DFT results

Task: estimate the HISS result for interstitial carbon close to the interface of SiO2 with the (1-100) face of 4H-SiC (2.4 Å deep in the 4H-SiC at interface 1, +2 charge state bonded to 1 C + 2 Si, -2 charge state bonded to 1 C + 3 Si) (remark: one site in one model; shallow levels aren't counted; the defect moves or rebonds away from this site; its depth differs with its charge).
Answer: trap charge state in equilibrium with EF at Ev of 4H-SiC 2 e and stable charge state at the CBM of 4H-SiC -2 e

Q: What does r2SCAN meta-GGA give for a missing Si atom near the Al2O3/4H-SiC(0001) interface (site bound to 4 C in 4H-SiC, 1.4 Å from interface 2, where its (000-1) carbon face meets Al2O3) (remark: one site in one model; shallow levels aren't counted; the defect moves or rebonds away from this site; includes a wider rearrangement of the stack)?
A: The trap charge state in equilibrium with EF at Ev of 4H-SiC is 2 e and the stable charge state at the CBM of 4H-SiC is 0.00 e.